First-principles data

[r2SCAN] ε-tantalum(III) nitride (P-62m), dilute vanadium-for-Ta substitution: enthalpy of solution at saturation = 0.42 eV, change in volume on solute incorporation = -3.1 Å³ per solute atom
[r2SCAN] NaLuPd6O8 (Pm-3), dilute Ag solute (remark: it replaces Lu): enthalpy of solution at saturation = 0.36 eV, change in volume on solute incorporation = -4.7 Å³ per solute atom
[r2SCAN] Ca4Ni3C5 (C2/m), dilute Co solute (remark: it replaces Ni): enthalpy of solution at saturation = 0.13 eV, change in volume on solute incorporation = 0.6 Å³ per solute atom, impurity moment μ_imp = 1.3 μ_B
[r2SCAN] rock-salt vanadium(III) nitride, dilute limit of Co doping (remark: it replaces V): enthalpy of solution at saturation = 1.51 eV, change in volume on solute incorporation = -1.0 Å³ per solute atom, impurity moment μ_imp = 2.0 μ_B
[r2SCAN] L10 NiPt, dilute limit of Mn doping (remark: it replaces Ni): enthalpy of solution at saturation = 0.19 eV, change in volume on solute incorporation = 3.6 Å³ per solute atom, impurity moment μ_imp = 3.8 μ_B
[r2SCAN] U2Co21B6 (Fm-3m), dilute Cr solute (remark: it replaces Co): enthalpy of solution at saturation = 0.42 eV, change in volume on solute incorporation = 3.3 Å³ per solute atom, impurity moment μ_imp = 2.8 μ_B
[r2SCAN] hexagonal tantalum heminitride (P-31m), dilute limit of Mo doping (remark: it replaces Ta): enthalpy of solution at saturation = 0.77 eV, change in volume on solute incorporation = -1.5 Å³ per solute atom
[r2SCAN] Fe2Al3Si3 (P21/c), dilute Zr solute (remark: it replaces Al): enthalpy of solution at saturation = 1.27 eV, change in volume on solute incorporation = 5.0 Å³ per solute atom
[r2SCAN] fct iron platinum, dilute limit of La doping (remark: it replaces Fe): enthalpy of solution at saturation = 3.18 eV, change in volume on solute incorporation = 18.9 Å³ per solute atom
[r2SCAN] pyrochlore iridate Y2Ir2O7, dilute limit of Pt doping (remark: it replaces Ir): enthalpy of solution at saturation = -0.03 eV, change in volume on solute incorporation = 0.5 Å³ per solute atom
[r2SCAN] Ti6Si2B (P-62m), dilute Rh solute (remark: it replaces Si): enthalpy of solution at saturation = 1.05 eV, change in volume on solute incorporation = 1.8 Å³ per solute atom
[r2SCAN] monoclinic CaPdSi (P2_1/c), dilute C_Si: enthalpy of solution at saturation = 2.60 eV, change in volume on solute incorporation = -3.7 Å³ per solute atom